Formula  Symmetry  Case  Theory  Remark  Result  experiment
cubic Co3Se4  -  -  r2SCAN+rVV10  -  D_calc 6.68 g cm⁻³; formation energy ΔEcp relative to the most competing phases -21 meV atom⁻¹; cohesive energy (E_coh) 4.03 eV per atom  density = 6.17 g/cm³ (bornhardtite)
AgCl2  P-1, no. 2  -  r2SCAN+rVV10  -  shear modulus G 8 GPa; E-modulus 21 GPa  -
Ca3Pb2O7  Cmc21, no. 36  -  r2SCANh  -  formation energy -2.14 eV per atom  -
CuTi2O2(PO4)2  P21/c  -  HSE06  -  HSE06 integrated intensity of the strongest infrared band 3723 km/mol per formula unit; HSE06 total integrated infrared absorption intensity per unit volume 110.11 km/mol per Å³; HSE06 intensity of the strongest IR band as a share of the total IR intensity 19 %; highest Γ-point phonon frequency without LO–TO splitting (HSE06) 1180 cm⁻¹  -
AgCu6VMo5O24  P1, no. 1  gap: HSE06, wavelength: 589, thickness: 30  r2SCAN+U with independent particles and HSE06's gap, where absorption reaches 1 per μm  by direct transitions alone, 0.03 eV above the indirect gap  E(α = 1 μm⁻¹) 2.45 eV  -
FeCo6  C2/m  -  r2SCAN  -  shear modulus G 108 GPa; E-modulus 276 GPa  -
NaB6  Pm-3m, no. 221  -  PBEsol  -  cell volume per atom 10.2 Å3/atom  -
In5As3Se3  Pmm2, no. 25  -  G0W0 with spin-orbit coupling  -  calculated energy gap 1.01 eV  -
Hf2Pd3Au  P4mm, no. 99  spin-paired calculation  r2SCAN  -  D_calc 14.07 g cm⁻³; cohesive energy (E_coh) 5.57 eV per atom; total DOS at the Fermi energy 0.287 per eV per atom  -
Zr3N  R-3c, no. 167  (11-23) slab  r2SCAN  -  surface energy γ 1.84 J/m2  -
HfTaRe  Imma, no. 74  -  r2SCAN  -  width of the hyperbolic energy window 0.00 eV; chroma √(a*² + b*²) 1; lightness L* 81.9; a* (CIE 1976 L*a*b*) -1; CIE b* -1; smallest principal plasma frequency ħω_p 3.89 eV  -
In3GaO6  R3  -  r2SCAN+rVV10 with independent particles and HSE06's gap, at long wavelengths  -  long-wavelength birefringence in the independent-particle approximation 0.047; static refractive index in the independent-particle approximation 2.00  -
FeCo5Al4  P4/mmm, no. 123  (105) slab  r2SCAN  -  vacuum work function 4.79 eV  -
MgHf3N4  Pm-3m  -  r2SCAN  -  formation energy -1.83 eV per atom  -
alpha-GeTe  R3m  -  r2SCAN+rVV10  -  net spin moment 0.00 μB per atom  -
Ta5Ga2C3  R-3m, no. 166  -  the bands' velocities (r2SCAN, with PBEsol's spin-orbit correction)  -  ħω_p (r2SCAN, incl. any SOC correction) 3.04 eV  -
LiV4O5F7  P1, no. 1  -  r2SCAN+U  -  D_calc 3.63 g cm⁻³; formation energy ΔEcp relative to the most competing phases 33 meV atom⁻¹  -
CuAu-type InGaAs2  -  -  r2SCAN  -  ε∞ (r2SCAN) 12.61  -
Cu4O(PO4)2  Pnma, no. 62  -  r2SCAN+U  -  shear modulus G 47 GPa; E-modulus 124 GPa  -
LaPd5  P6/mmm, no. 191  (10-10) slab  PBEsol  -  surface energy γ 1.55 J/m2  -
Re2AlSi3  P4mm, no. 99  -  r2SCAN  -  cell volume per atom 13.2 Å3/atom  -
Sc6NpO12  R-3  -  HSE06  -  calculated energy gap 4.02 eV  -
Pd4AuB  C2/c, no. 15  -  r2SCAN  -  calculated energy gap 0.00 eV  -
PmTiO3Cl  C2/m, no. 12  -  HSE06  4f moments left out  net spin moment 0.00 μB per atom  -
Ho4HfIr5  P4/mmm, no. 123  -  r2SCAN  -  cell volume per atom 19.0 Å3/atom  -
Mg3In2Se6  R3, no. 146  (11-23) slab  r2SCAN+rVV10  -  surface energy γ 0.58 J/m2  -
ScV2O6  Cm, no. 8  temperature: 300  r2SCAN+U  without scattering by spins  r2SCAN+U Boltzmann-transport lattice thermal conductivity κl along the highest-κ direction at 300 K 4.62 W/mK; average lattice thermal conductivity of the isotopically pure crystal at 300 K (BTE, r2SCAN+U) 3.72 W/mK; a-axis lattice thermal conductivity κ_lat at 300 K (r2SCAN+U, phonon BTE) 3.88 W/mK; lattice thermal conductivity along the b axis at 300 K (BTE, r2SCAN+U) 4.62 W/mK; r²SCAN+U Boltzmann transport lattice thermal conductivity κ_lat along [001] at 300 K 3.22 W/mK  -
Fe3GaSi2  P4/mmm, no. 123  double counting: fixed, bands: r2scan, kelvin: 600  r2SCAN+DMFT at 600 K with a fixed double counting, paramagnetic, with an assumed rate for phonons  with mostly assumed scattering  DMFT resistivity at 600 K 34.3 micro-ohm cm; paramagnetic-state thermoelectric power at 600 K from dynamical mean-field theory -30 μV K⁻¹  -
RhSbTe  P213, no. 198  -  AMSET without the carriers' screening of phonons (r2SCAN's bands fitted to HSE06's, with spin-orbit coupling)  -  μh (AMSET, 600 K) 196 cm² V⁻¹ s⁻¹; maximum p-type power factor at 600 K from AMSET 129.4 μW/(cm K²); AMSET-predicted Seebeck coefficient α at nh = 10¹⁹ cm⁻³ and T = 600 K 427 μV K⁻¹; maximum p-type thermoelectric figure of merit at 600 K (assumed κL) 2.82; hole mobility μh at 600 K along the second-highest-mobility axis (AMSET) 196 cm² V⁻¹ s⁻¹; 1/τ_POP (holes, pure crystal, 600 K) 23.2 per ps  -
La6FeSn2  P-62m  -  r2SCAN  -  cell volume per atom 31.8 Å3/atom  -
Sc3InN2  P63/mmc, no. 194  -  anisotropic Eliashberg theory in r2SCAN  -  anisotropic Eliashberg Tc with the r2SCAN functional (incl. SOC correction, if any) 0.1 K  -
yavapaiite-type BaTi(PO4)2  -  -  r2SCAN+U  -  shear modulus G 46 GPa; E-modulus 112 GPa  -